Computed values

SbGa2NAs2 [Imm2, orthorhombic] was studied in GGA-PBEsol, where its lowest zone-centre optic mode frequency (negative when imaginary) equals -32.80 1/cm.
K2SICl3Br2 [Fmm2, orthorhombic] was studied in GGA-PBEsol, where its calculated min. direct gap equals 1.463 eV.
Within r²SCAN, MgHg3ZnTe5 [R3m] (+2.4% uniaxial strain along [11-20]) (remark: doubtful: differences from other cells or methods may come from unequal k-meshes, smearings or other settings; without LO-TO splitting) is found to have a highest optical phonon frequency at Γ of 259 1/cm.
Mn7Co [Fm-3m, cubic] was studied in PET-OMat-S (machine-learned potential), where its bulk modulus K equals 127 GPa.